Compound, Case, Functional, Remark, Out-of-plane polar cation-anion offset in cation plane 2 [Å], Out-of-plane polar cation-anion offset in cation plane 3 [Å], Out-of-plane polar cation-anion offset in cation plane 4 [Å], Out-of-plane polar cation-anion offset in cation plane 5 [Å], Out-of-plane polar cation-anion offset in cation plane 6 [Å], Out-of-plane polar cation-anion offset in cation plane 7 [Å]
a shorted capacitor of polar (Pca21) Hf0.5Zr0.5O2 (001) between Mo(110) electrodes, "8 cation planes thick, ordered alloy, bcc Mo strained to fit the film, abrupt single-domain model, polarization counted from cubic fluorite, with V in place of all the outermost cations and 1/2 O added for each outermost cation at its top interface, polarized toward the top interface, planes counted from the interface that the polarization points away from", r²SCAN+rVV10, not checked against measurements, 0.30, 0.31, 0.31, 0.32, 0.32, 0.34
a shorted capacitor of polar (Pca21) HfO2 (001) between Mo(110) electrodes, "8 cation planes thick, bcc Mo strained to fit the film, abrupt single-domain model, polarization counted from cubic fluorite, with 1 O added for each outermost cation at its top interface, polarized toward the top interface, planes counted from the interface that the polarization points away from", r²SCAN+rVV10, not checked against measurements, 0.27, 0.29, 0.29, 0.29, 0.29, 0.29